PBEsol ΔSCF on r²SCAN+rVV10 geometries gives an N atom (in C4H12N2Sn, which has no bond to the surface; bonded to 2 C and Sn; one of 2 alike) of reacted Sn(NMe2)4 (split into C4H12N2Sn (with no bond to the surface), C2H6N (on Si) and C3H9N (with CH3 from the slab, with no bond to the surface)) on (101) face of alpha-cristobalite SiO2 with 2.4 O-bound trimethylsilyl groups and 2.4 OH groups per square nanometre (θ = 0.61 nm⁻²) (remark: not checked against measurements; one of several forms of this termination; other products may be lower) a N 1s core-level shift (CLS) referenced to N with 2 C and one Sn as bonded neighbors in the isolated Sn(NMe2)4 molecule of -1.53 eV. r²SCAN ΔSCF on r²SCAN+rVV10 geometries gives an N atom (bonded to 2 C and Mo; 1.8 Å above the adsorbate-free surface's top heavy atom) of intact adsorbed Mo(NMe2)4 on amorphous Si3N4 with areal densities of 4.3 × 10¹⁴ NH2/cm² and 4.3 × 10¹⁴ NH/cm² (θ = 0.86 nm⁻²) (remark: not checked against measurements; one small patch, and a learned potential made the glass; the surface is metastable, as it has a lower form; partly dissociated, with a bond stretched by over 18%; a bond of the surface opens) a core-level N 1s binding-energy shift (relative to N bonded to 2 C and Mo in gaseous Mo(NMe2)4) of -0.47 eV, an initial-state part of the N 1s shift (relative to N bonded to 2 C and Mo in gaseous Mo(NMe2)4) of 0.45 eV and a final-state (screening) part of the N 1s shift (relative to N bonded to 2 C and Mo in gaseous Mo(NMe2)4) of -0.92 eV. HSE06 ΔSCF on r²SCAN+rVV10 geometries predicts that an N atom (in C6H15HfN2; bonded to 2 C and Hf, and to Hf of the surface; N-C 1.47 to 1.49 Å, N-Hf 2.16 Å, N-surface Hf 2.49 Å) of the adsorbed product of the step O-Hf(NEtMe)3* → O-Hf(NEtMe)(NMeCHMe)* + HNEtMe (earlier: Hf(NEtMe)4 binds at O-H and loses NEtMe as HNEtMe) on hydroxylated (-111) face of monoclinic-phase HfO2 bearing 2.3 terminal and 2.3 bridging OH groups per square nanometer (θ = 0.76 nm⁻²) (remark: not checked against measurements; the product may have lower forms) has a N 1s core-level shift relative to N bonded to 2 C and one Hf in gas-phase Hf(NEtMe)4 of 0.53 eV.